Crystal & Case & Functional & Remark & (+1/0) charge transition level above the VBM of monolayer WSe2 [eV] \\
\hline
O dangling bond (backed by one Hf) near the interface of amorphous HfO2 on monolayer WSe2 & 1.3 angstroms inside the HfO2 (amorphous) from interface 1 & HISS & one site in one model; a metastable level in HSE06; includes a wider rearrangement of the stack; the same calculation in HSE06 missed its lab check & 0.29 \\